Simulation summary

formula	theory	shortest Ta-Si distance (adsorbate Ta, surface Si) [Å]	shortest bond from adsorbate Ta to surface Ta [Å]	Ta–F bond length in the adsorbate [Å]
TaF adsorbed on the Si-terminated TaSi2(10-12) surface	rev-vdW-DF2	2.55	3.16	1.89